DFT results

Pt₁₀PbSi (Pmmm, #47) was studied in HISS, where its D(E) averaged from about 0.4 eV below to about 0.4 eV above E_F equals 0.492 states/eV per atom. Within TM, Ba₂RuCoO₆ (Fm3̄m, #225) is found to have a D(E) averaged from about 0.2 eV below to about 0.2 eV above E_F of 0.834 states/eV per atom, a spin polarization around the Fermi energy of 12.03 % and a highest spin magnetic moment among all atomic sites of 2.830 Bohr magnetons.